Q: What does DFT (r2SCAN) give for Sr₈CuGa₂ in C2/m?
A: The density of states at the Fermi energy is 0.57 per eV per atom.

Q: What does r2SCAN+rVV10 give for La2SiTe in R-3m?
A: The density of states at the Fermi energy is 0.10 per eV per atom.

Q: What does r2SCAN+U give for Rb₂NiRh₃F₁₂ in R-3m?
A: The density of states at the Fermi energy is 0.27 per eV per atom.

Q: What does DFT (r2SCAN) give for Pr₃Sn in Pm-3m?
A: The density of states at the Fermi energy is 1.24 per eV per atom.

Task: estimate the DFT (r2SCAN) result for Ti₅Co₄Ni in P4/mmm.
Answer: density of states at the Fermi energy 0.71 per eV per atom

Q: What does r2SCAN+rVV10 give for MnSiTe3 in R-3?
A: The density of states at the Fermi energy is 0.37 per eV per atom.

Task: estimate the DFT (r2SCAN) result for CaCu₃Ge in Cmcm.
Answer: density of states at the Fermi energy 0.43 per eV per atom

Task: estimate the DFT (r2SCAN) result for Sr₃RhTi₂O₉ in P4/mmm.
Answer: density of states at the Fermi energy 0.14 per eV per atom